{"compound": "hydroxylated (0001) surface of α-Al₂O₃ with a bridging OH density of 15.3 nm⁻²", "system": "B atom (in B2H5; bonded to 3 H and B, and to O of the surface) of the adsorbed product of the step O-H* + B2H6 → O-B2H5* + H2, coverage 0.73 per nm²", "method": "HSE06 ΔSCF on r2SCAN+rVV10 geometries", "remark": "its lab check passed, but had no case like this; the product may have lower forms", "binding energy Eb of the boron 1s level with respect to the vacuum level of the surface without adsorbates (calibrated to one measured line) [eV]": 195.78}